formula	system	functional	remark	E⊥ in the film (normal to the film plane, negative if opposing P) [MV/cm]
a shorted capacitor of wurtzite GaN (0001) between VO2-ended SrVO3(001) electrodes	8 cation planes thick, cubic perovskite SrVO3 strained to fit the film, abrupt single-domain model	PBEsol on r2SCAN+rVV10 geometries	not checked against measurements; an electrode reconstructed; sensitive to spin; a band edge is near the Fermi level in r2SCAN+rVV10, so carriers may spill into the film	-8.1